Simulation summary

Calculations on TiO2 in the rutile structure with Al on 1 of the Ti sites and H on 1 of the interstitial sites in 8 formula units (+2% biaxially strained (001) film, most favorable arrangement found, P1 structure, a ≤ b in the ideal rutile setting, single-domain fixed-strain response at 0 K) with DFT-PBEsol (remark: the same calculation in r2SCAN+rVV10 missed its lab check; the cell is polar, so this may be a frozen ferroelectric's response; undoped rutile TiO2 comes out much too soft) yield a lowest principal value of the static dielectric constant κ of 59.9, a second-largest principal static dielectric constant of 76.4 and an ε_static (largest eigenvalue) of 188.
Calculations on H2O adsorbed on a full inhibitor layer of butylphosphonic acid (bound by BuPO3H2 + OH* → PC4H10O3* + H2O; 4.7 per nm²) on amorphous Ta2O5 with 4.7 OH per nm² (1.27 nm² cell) with r2SCAN+rVV10 (remark: one patch of a glass that a learned potential made; the reference surface relaxed to a lower form; the slab has a lower form) yield a shortest O–H distance between the molecule and the surface (O in the molecule, H in the surface) of 1.59 Å, a shortest H–O distance between the molecule and the surface (H in the molecule, O in the surface) of 1.81 Å and a Bader charge of the adsorbate of 0.02 e.
With PBEsol on rescaled r2SCAN geometries, we obtain for the interstitial-substitutional O-S pair (S on the Cu site) in Cu (Fm-3m) (supercell size: 108 sites) (remark: not checked against measurements; only an order of magnitude, with no vibrational entropy) a base-10 logarithm of the mass-action constant for pair formation at 100 °C (dilute solution, concentrations per host atom) of 3.7 and a base-10 logarithm of the mass-action constant for pair formation at 400 °C (dilute solution, concentrations per host atom) of 2.6.
With HSE06+D3(BJ)//r2SCAN+rVV10, we obtain for Si(111), with one CH3 on each top Si atom (remark: a thin slab's edges, which may be those of its other face) a valence band maximum relative to the vacuum level of -4.23 eV and a conduction band minimum relative to the vacuum level of -2.56 eV.
With CCSD(T)//ωB97X-D3(BJ), we obtain for gaseous P(SiH3)3 (name: tris(silyl)phosphine) (remark: not checked against measurements) a vertical IE of 9.49 eV and an adiabatic ionization energy (AIE) of 8.24 eV.
Calculations on polar orthorhombic (Pca21) ZrO2 with Ce on 18.8% of the cation sites (stress-free, one quasi-random Zr26Ce6O64 cell) with hybrid DFT (HSE06) (remark: not checked against measurements) yield a calculated electronic band gap (counting any defect levels) of 3.93 eV.
Calculations on an isolated pair of neutral Al and Nb atoms (lowest electronic state found, relative to the separate atoms) with scalar-relativistic Hartree-Fock (remark: not checked against measurements) yield an interaction energy at a separation of 1.8 Å of 4.795 eV, an interaction energy at a separation of 2 Å of 1.755 eV, an interaction energy at a separation of 2.2 Å of 0.208 eV and an interaction energy at a separation of 2.4 Å of -0.452 eV.
With hybrid DFT (HSE06), we obtain for a lone Ti adatom on free-standing Cairo-pentagonal monolayer PdS2 (remark: such sites, shapes and spins missed their lab check) a total spin magnetization for charge state -1 of 1 μB, a shortest Ti–S bond length, charge state -1 of 2.17 Å, a Ti Bader charge, charge state -1 of 1.80 e, a total spin magnetization for charge state -2 of 0.0 μB, a shortest Ti–S bond length, charge state -2 of 2.18 Å and a Ti Bader charge, charge state -2 of 1.81 e.
With DFT (r2SCAN), we obtain for a Ga atom (neighbours O at 1.81, 1.86, 1.90, 1.91 and 2.10 Å; nearest metal Ga at 2.90 Å) in gallium zinc oxide (amorphous, 5 Ga per 1 Zn) (quenched structure 2, no defects) (remark: not checked against measurements; a learned potential made the glass) a ΔE_B(Ga 1s, initial state) with respect to the pristine-film Ga average of -0.03 eV.
Calculations on a silicon dangling bond back-bonded to one silicon and two germanium atoms near the interface of HfO2/SiO2 on Si0.75Ge0.25(001) biaxially strained to match silicon (0.6 Å into the Si0.75Ge0.25 from interface 4, the lower (001) face of Si0.75Ge0.25 against SiO2, total charge 0, reaction: Si• + HF → Si-F + H) with RPBE (remark: one path at one site in one model; the released atom ends up bonded, not free; not checked against measurements) yield a reaction energy ΔE_r (E_FS − E_IS) of -0.05 eV.
Calculations on HCl on the clean TiN(111) surface, Ti-terminated (not dissociated, surface concentration 1.08E14 cm-2) with RPBE (remark: the slab's magnetism is unchecked; at best metastable, as a reacted form is lower in r2SCAN+rVV10) yield a minimum Cl-Ti distance between adsorbate Cl and surface Ti of 2.81 Å.
With RPBE//rev-vdW-DF2, we obtain for the reaction O2* → 2 O* on Ru(10-15) precovered with 5.9 C2H5 per nm² (1.35 nm² cell) (remark: the layer rearranges into a lower form than its reference; the layer has a lower arrangement that the search missed; the layer rearranges into a higher form than its reference, and a lower one may exist; the search may have missed a lower arrangement of the layer) a transition-state energy relative to the separately adsorbed products of 3.76 eV.
Calculations on antimony in place of an tantalum atom in amorphous Ta36Si14N50 (mean across local environments, one per site) with DFT (r2SCAN) (remark: a learned potential made the glass) yield a Sb Bader charge of 1.00 e, a Bader atomic volume of Sb of 16.1 Å^3, a local moment on the Sb atom of 0.0 μB and a d_NN of Sb of 2.11 Å.
Calculations on an intermediate of the gas-phase ligand exchange RhCl3 + AlI3 → RhCl2I + AlClI2 (singlet, with both the old and the new bonds) with ωB97X-D3(BJ) yield a d(Rh–Al) of the additional bond between the reactants of 2.74 Å, a Mayer bond order of the additional Rh–Al bond between the two reactants of 0.14, a d(Rh–I) of the additional bond between the reactants of 2.71 Å, a Mayer bond order of the additional Rh–I bond between the two reactants of 0.64 and a Hirshfeld fragment charge (first reactant) of -0.29 e.
Calculations on the Se(SH)⁻ + SH channel of dissociative attachment to Se(SH)2 in the gas phase with r2SCAN-D4//ωB97X-D3(BJ) (remark: not checked against measurements) yield a thermodynamic threshold (T = 0 K) of 0.28 eV.
With HSE06//r2SCAN+rVV10, we obtain for a single Al adatom on monolayer MoS2 (remark: the same calculation in r2SCAN+rVV10 missed its lab check on barriers; the program warned about an electronic state) a lowest hopping diffusion barrier of 0.150 eV.